Calculated properties

Q: What does SevenNet-l3i5 (machine-learned potential) give for ordered SnS0.25Te0.75 in Pm, No. 6?
A: The compression modulus is 30 GPa.

Task: estimate the PBE+D3 result for orthorhombic GeN2Zn in Pna21, No. 33 (ε_biax = +1% in the (001) plane).
Answer: directionally averaged hole effective mass (harmonic mean) 0.425 m_0, ΔE vs. the undeformed cell 2.608 meV atom⁻¹ and average in-plane stress (tensile positive) 3.535 GPa